Calculated properties

- clean (001) surface of C54-TiSi₂, HfCl4 adsorbed on a full inhibitor layer of butylphosphonic acid (bound by BuPO3H2 → PC4H10O3* + H*; 3.8 per nm²), less one molecule per cell,, simulation cell cross-section 1.57 nm²: rev-vdW-DF2//r²SCAN+rVV10 (remark: not checked against measurements; includes a rearrangement of the surface; the slab has a lower form) adsorption energy of the intact molecule, negative when bound -1.69 eV
- reaction Rh(acac)(CO)* → Rh(acac)* + CO* on Rh(111), acac: acetylacetonate: RPBE//rev-vdW-DF2 activation energy (Ea) relative to the adsorbed reactant state 0.42 eV
- free pair of neutral carbon and zirconium atoms, classical trajectories on the repulsive branch of the lowest potential curve found, at the stated c.m. energy: scalar-relativistic MP2 (remark: not checked against measurements; less sure, as one determinant describes the pair poorly) momentum-transport cross section for collisions at 100 eV 2.46 Å², momentum-transport cross section for collisions at 300 eV 1.45 Å², momentum-transport cross section for collisions at 1000 eV 0.668 Å², momentum-transport cross section for collisions at 3000 eV 0.289 Å²
- diamond cubic silicon, substitutional Zn atom next to a substitutional Zn atom, charge -1, spin 1/2, about C2h symmetry, nucleus: Si with 4 Si at 2.36 Å, 3.84 Å from the atom with the most spin, mean of 4 alike: DFT-HSE06 (remark: probably depends on the cell's size) Voronoi atomic spin population ρ 0.011 electrons, p-projected spin magnetization within the atom's PAW sphere 0.005 electrons
- monoclinic InGaZnO₄ (IGZO) (space group P2/m, monoclinic), O vacancy next to interstitial H, with an ordered cation distribution, O site with local environment 3 In + 1 Zn, mean neighbour distance 2.12 Å, net spin moment 1 μB when the charge is +2 and 0 μB when it is +1, in a metastable geometry when it is +1: DD-r²SCAN (remark: one charge is never the lowest (negative U); the pair isn't bound at some charges; such values missed their lab check) reorganisation energy λ for q = +2, starting at the q = +1 equilibrium geometry 1.39 eV, reorganisation energy λ for q = +1, starting at the q = +2 equilibrium geometry 0.94 eV
- trigonal tellurium (space group P3₁21, trigonal), interstitial N: r²SCAN+rVV10 with HSE06 band edges (remark: an unsure finite-size correction; a lower state may be missing; spin-orbit coupling matters here, and is left out; a charge may not be stable; this method missed its lab check) (0/+) level relative to the valence band maximum 0.13 eV, (0/+) level's depth below the conduction band minimum 0.49 eV, (−/0) level relative to the valence band maximum 0.22 eV, (−/0) level's depth below the conduction band minimum 0.39 eV
- Ca-substituted polar orthorhombic Hf₀.₅Zr₀.₅O₂ with Ca on 6.25% of cation sites and 3.12% of the O sites vacant to compensate it, σ = 0, Hf₁₅Zr₁₅Ca₂O₆₂ SQS (one configuration), monodomain, direction 1 = longest axis, direction 3 = +P defined from the fluorite structure: DFT-r2SCAN (remark: not checked against measurements) C44 83 GPa, C55 72 GPa, C66 104 GPa
- cubic Nb (niobium metal) (space group Im-3m, cubic), Ti replacing Nb at the coherent twin interface with (112) twin plane, translated along the interface relative to the ideal geometry: PBEsol on r²SCAN geometries (remark: not checked against measurements) segregation energy at the site closest to the fault plane (negative = bound) -0.117 eV
- thermal ALD of CoSi on the cobalt/silicon-terminated (100) face of CoSi with Co(acac)3 in the first half-cycle and SiH₂Cl₂ in the second, doses: 10 Pa for 2 s then 100 Pa for 10 s, with 5 s purges, acac: acetylacetonate: a mean-field microkinetic model on r²SCAN+rVV10//rev-vdW-DF2 (worse than guessing on published processes) (remark: this model missed its lab check; the model has no sink for the precursor's carbon, so any that stays limits growth; some by-products' volatility is assumed; the slab's lower magnetic state isn't used; no growth of CoSi, with solid SiO2 favoured; that may be false, as this functional puts deposition too far uphill) net growth per cycle (GPC) of Co at 100 °C 0.00 atoms/nm², net growth per cycle (GPC) of Si at 100 °C 0.00 atoms/nm², net growth per cycle (GPC) of Co at 200 °C 0.00 atoms/nm², net growth per cycle (GPC) of Si at 200 °C 0.00 atoms/nm²
- the CsCl-type NiAl(110) / 15 atomic planes of Ta-terminated rock-salt TaN(111) / CsCl-type NiAl(110) junction, listed from the bottom up, matched at 8:11:8 surface cells, strained by up to 2.4%, each crystal's close-packed rows turned from the last one's by 8° then 8°: DFT-r2SCAN (remark: an idealized interface; a layer is distorted or partly rebuilt; a lower structure may exist) out-of-plane separation Δz between the adjoining surfaces of TaN and the upper NiAl 2.28 Å, minimum N-Al distance at the interface between the TaN and the upper NiAl 3.57 Å, minimum N-Ni distance at the interface between the TaN and the upper NiAl 3.44 Å, minimum Ta-Al distance at the interface between the TaN and the upper NiAl 2.64 Å, minimum Ta-Ni distance at the interface between the TaN and the upper NiAl 2.48 Å
- reaction Al(C2H5)(Cp)* → Al(Cp)* + C2H5* on Al-terminated γ-TiAl(110): harmonic transition-state theory on r²SCAN+rVV10//rev-vdW-DF2 (remark: the same calculation in rev-vdW-DF2 missed its lab check on barriers; the saddle has no imaginary mode on a rigid slab; the slab's lower magnetic state isn't used) log10(kf/s⁻¹) at 200 °C 12.1, log10(kf/s⁻¹) at 300 °C 12.2, log10(kf/s⁻¹) at 400 °C 12.3, log10(k_rev/s⁻¹) at 300 °C, per site at unit coverages 11.0
- clean TiN(100), reaction [C4H9S]* + HfCl4 → Cl* + [C4H9S]HfCl3 at a full inhibitor layer of butanethiol (bound by BuSH → C4H9S* + ½ H2; 5.6 per nm²), less one molecule per cell,, simulation cell cross-section 1.78 nm²: rev-vdW-DF2//r²SCAN+rVV10 (remark: not checked against measurements; other bonds change too; the reference layer relaxed to a lower form; the separated products may be too high) ΔE, separated reactants → separated products 1.03 eV
- dried amorphous SiO2, with strained, exposed Si and 1.4 free OH per nm², surface O atom (bonded to H and Si; donating an H bond to O; 1.9 Å below the adsorbate-free surface's top heavy atom) beside reacted iPrOH (split into C3H7O (on Si) and H (on O)), coverage 0.69 per nm²: HSE06 ΔSCF on r²SCAN+rVV10 geometries (remark: its lab check passed, but had no case like this; one small patch, and a learned potential made the glass; the surface is metastable, as it has a lower form; other products may be lower) O 1s core-electron binding energy (CEBE) from the adsorbate-free substrate's vacuum level on a scale anchored to one measured line 537.80 eV, O 1s core-level shift with respect to the substrate line -0.36 eV
- the gas-phase dissociative electron attachment e⁻ + AlMe2(tBu) → AlMe(tBu) + CH3⁻: PBE0-D3(BJ)//ωB97X-D3(BJ) (remark: not checked against measurements) thermodynamic threshold energy at 0 K 3.43 eV
- monoclinic (P21/c) Hf0.5Zr0.5O2 with La on 6.25% of the cation sites and compensating vacancies on 1.56% of the O sites, clamped to the polar phase's (111) plane at -3% biaxial strain, in its own lowest orientation, one quasi-random Hf15Zr15La2O63 cell: DFT (LDA) (remark: not checked against measurements) calculated band gap (counting any defect levels) 3.58 eV
- fluorinated wurtzite ZnO (10-10) surface with an F coverage of 11.9 nm⁻², ligand transfer F* + HCl → Cl* + HF, which hands Cl to a top Zn atom (originally bonded to 4 F and 1 O), 1.34 nm^2 surface supercell: r²SCAN+rVV10 (remark: not checked against measurements; the surface is metastable, as it has a lower form) E_ads before reaction (negative = bound) -0.43 eV, E_rxn, isolated reactants to isolated products -0.54 eV, ΔE from separated reactants to adsorbed products, prior to desorption -0.59 eV
- β-Si3N4(0001) with 6.0 NH2 and 6.0 NH per nm², reaction N-MoF5* + NH3 → N-MoF4(NH2)* + HF (co-reactant's ligand exchange; following N-H* + MoF6 → N-MoF5* + HF; the grafted Mo is bonded to one N of the surface; one surface proton has also moved), 1.50 nm² cell: ωB97M-V//r²SCAN+rVV10 (remark: not checked against measurements) E_ads before reaction (negative = bound) -0.56 eV, energy of reaction between isolated reactants and isolated products 0.55 eV, reaction energy at the most stable site found, from separated reactants to separated products 0.41 eV, energy of the adsorbed products relative to the separated reactants, before desorption 0.05 eV, desorption energy of the gas-phase product 0.50 eV
- otherwise clean Ge(001)-(2×1) surface, reaction H* + H* → H2(g) (recombinative desorption) at the two atoms of one dimer (Ge-H and Ge-H), periodic surface cell, 2.56 nm²: r²SCAN+rVV10 (remark: this method missed its lab check on barriers; a higher saddle may lie on the way; other bonds change too; the surface rearranged as it relaxed) activation energy Ea 1.97 eV, reverse activation barrier measured from the adsorbed final state 0.80 eV
- tetragonal CuAl₂ (copper dialuminide) (space group I4/mcm, tetragonal), migration of the Ar interstitial, slowest axis, ∥ (001) plane: PBEsol + harmonic transition-state theory on rescaled r²SCAN geometries and vibrations (remark: not checked against measurements; the small cell strains the interstitial, raising its energy; the small cell strains the saddle, raising its energy; one saddle of the network is mostly a move of host atoms, with an assumed prefactor; most of the impurity would be trapped at vacancies, so a measured diffusivity would be lower) log10 of the diffusion coefficient in m²/s at 100 °C -27.8, log10 of the diffusion coefficient in m²/s at 400 °C -18.3, log10 of the diffusion coefficient in m²/s at 800 °C -14.0, Arrhenius activation energy Ea of diffusion at 400 °C 1.57 eV, log10 of the diffusion pre-exponential factor D0 (m²/s) at 400 °C -6.6
- ReCoB (space group Pnma), r2SCAN structure, axes b < a < c: LAK ⟨vF⟩ 2.47 ×10⁵ m/s
- an O vacancy near the interface of Al2O3 on Al0.25Ga0.75N(0001), 4.8 Å into the amorphous Al2O3 from interface 1, the Ga face, (0001), of Al0.25Ga0.75N against Al2O3, at a site bonded to 3 Al, Fermi level at the VBM of Al0.25Ga0.75N, against O2 molecules: DFT-r2SCAN (remark: one site in one model; a nearby site is lower; a lower state of another sort isn't counted; not converged with the cell's size; a lower structure may be missing; not checked against measurements) formation energy, charge state +2 3.37 eV
- free pair of neutral lutetium and bismuth atoms, spin-polarized (unrestricted), lowest state found: scalar-relativistic CCSD(T) (remark: unlike r2SCAN's) net number of unpaired spins at a separation of 1.4 Å 0.00
- tetragonal Pd2 Si2 Sr1 (space group I4/mmm, tetragonal), r²SCAN geometry: DFT-PBEsol ⟨vF⟩ 6.22 ×10⁵ m/s
- the reaction Co(tmeda)Cl2* + Al(CH3)3* → Co(tmeda)Cl* + Al(CH3)3Cl* on Al/Co-terminated CoAl(110), tmeda: tetramethylethylenediamine: harmonic transition-state theory on RPBE//rev-vdW-DF2 (remark: the program warned about an electronic state; only an estimate, as no saddle converged; further bonds break past the saddle) log10(k_rev/s⁻¹) at 300 °C, per site at unit coverages -14.4